DFT results

## Sr$_{2}$Ag$_{5}$Zn$_{12}$ (R$\bar{3}$m)
DFT (r2SCAN) results
lightness (L*): 88
a* coordinate in CIELAB color space: 1
b* (CIELAB color): 3
C* value in CIELAB color space: 3

## NiCu2Au (Pmmm)
DFT (r2SCAN) results
lightness (L*): 84
a* coordinate in CIELAB color space: 0.00
b* (CIELAB color): 6
C* value in CIELAB color space: 6

## ScIrPtAl (F-43m)
DFT (r2SCAN) results
lightness (L*): 73
a* coordinate in CIELAB color space: 5
b* (CIELAB color): 18
C* value in CIELAB color space: 19

## HfNi5P2 (Immm)
DFT (r2SCAN) results
lightness (L*): 76
a* coordinate in CIELAB color space: 0.00
b* (CIELAB color): 11
C* value in CIELAB color space: 11